Simulation summary

crystal, system, functional, remark, energy at the top of the minimum-energy path relative to the unreacted neutral dangling bond and isolated H2 [eV]
an N dangling bond (backed by two Ga and one Al) near the interface of Si3N4 on the polar faces of Al0.25Ga0.75N, "0.8 Å into the Al0.25Ga0.75N from interface 2, the N face, (000-1), of Al0.25Ga0.75N against Si3N4, total charge 0, reaction: N• + H2 → N-H + H", HISS, "one path at one site in one model; the released atom ends up bonded, not free; more than one step, with one saddle converged; not checked against measurements", 0.55